First-principles data

formula & space group & method & stabilisation of the most favourable collinear or non-collinear magnetic structure with respect to FM [meV per magnetic atom] \\
\hline
Cu$_{5}$Mn & No. 12 & r²SCAN & 0.0 \\
Pt$_{2}$MnCa$_{2}$ & No. 71 & r²SCAN & 37 \\